Simulation summary

Task: estimate the PBEsol+SOC result for calcite-type TiBO3 (R-3c).
Answer: density of states within about 0.4 eV of the Fermi level 0.523 states/eV per atom, largest spin moment on one atom 0.905 μB and largest orbital moment on one atom, in size 0.047 μB

Q: What does DFT (PBEsol) give for the (101) surface of Fe2Al (I4/mmm) (13.6 Å film)?
A: The magnetic moment is 1.3 μB/atom.

Q: What does HSE06 hybrid DFT give for the (110) face of In₂O₇Ti₂ (C2/m) (t_film = 10.4 Å)?
A: The calculated smallest direct gap is 4.607 eV.

Task: estimate the r2SCAN+SOC result for a zirconium substitutional on tantalum (site 3 of 3) in Mo₄NbTa₃ (P4/mmm) (substitution level 1/12).
Answer: substitution energy 0.7 eV

Task: estimate the PET-OMAD-S (machine-learned potential) result for a phosphorus substitutional on antimony (site 3 of 4) in Al₄AsGaSb₄ (R3m) (substitution level 1/28).
Answer: substitution energy -0.7 eV

Task: estimate the r2SCAN+rVV10 result for AuCoCuSn₃ (P-3m1).
Answer: density of states within about 0.4 eV of the Fermi level 0.468 states/eV per atom

Q: What does B1WC give for a chromium substitutional on tantalum in O₅Ta₂ (Pmmn) (6.25% Cr-doped)?
A: The calculated widest gap near the Fermi level is 2.352 eV, the calculated gap between filled and empty levels is 2.352 eV, the net spin moment of the cell is 1 μB and the largest spin moment on one atom is 1.112 μB.
Experiment gives undoped O5Ta2 (phase not stated) a band gap of 3.9 eV.

Q: What does DD-RSH-CAM give for AlAs₄In₅P₂ (P3m1)?
A: The calculated widest gap near the Fermi level is 0.859 eV and the calculated gap between filled and empty levels is 0.859 eV.

Task: estimate the rVV10 result for a lead substitutional on tungsten in 2H-S₂W (P6₃/mmc) (substitution level 1/8).
Answer: substitution energy 6.3 eV

Q: What does r2SCAN meta-GGA give for a sheet of ZrP2O6F2?
A: The electron affinity is 3.4 eV.

Q: What does HSE06+D3(BJ) give for Hf3Ti2S2Se8 (C2/m)?
A: The calculated band gap is 0.7 eV.

Task: estimate the MS-B86bl result for the (001) surface of Ag2ZnF5 (Cmcm) (5.3 Å film).
Answer: density of states within about 0.2 eV of the Fermi level 0.629 states/eV per atom